{"compound": "crystalline Hf3AlC4 on HfO2, interfacial oxygen 7 nm⁻²", "method": "DFT (r2SCAN)", "remark": "a learned potential made the glass; this method failed its lab check", "effective workfunction Φ_eff [eV]": 3.756}